First-principles data

When AlB2-type CrB2 (P6/mmm) (biaxial ε_∥ = +1.5%, (11-20) plane) is calculated with SOGGA, the net magnetic moment is 0.2 μB per atom. We ran PBEsol+SOC on magnesium manganese phosphide (MgMnP) (P4/nmm) and found that its net magnetic moment is 0.7 μB per atom. When Ti2Co3 intermetallic (I4/mmm) (in the Fe2Co3 lattice) is calculated with GGA-PBEsol, the net magnetic moment is 0.2 μB per atom. When TiPdIn intermetallic (Cmcm) is calculated with HISS, the net magnetic moment is 0.3 μB per atom. When cobalt aluminum germanide (Co3Al2Ge) (Cmmm) is calculated with r2SCAN+rVV10, the net magnetic moment is 0.3 μB per atom. We ran GGA-PBEsol on CoRh2Pd intermetallic (I-4m2) and found that its net magnetic moment is 0.6 μB per atom. When Cu2Co2PtNi intermetallic (P4/mmm) is calculated with r2SCAN+SOC, the net magnetic moment is 0.7 μB per atom. We ran rVV10 on titanium zirconium vanadium selenide (TiZrVSe6) (R3) and found that its net magnetic moment is 0.1 μB per atom. When zinc vanadium telluride (ZnV2Te4) (C2/m) is calculated with HSE12, the net magnetic moment is 0.6 μB per atom. We ran HSE12s on MnPt2 intermetallic (Immm) (remark: not the ground state) and found that its net magnetic moment is 1.6 μB per atom. When NiMoO3 (R-3) (+2% biaxial strain in the (0001) plane) is calculated with r²SCAN, the net magnetic moment is 0.2 μB per atom. We ran HISS on MgV2I6 (C2/m) and found that its net magnetic moment is 0.7 μB per atom.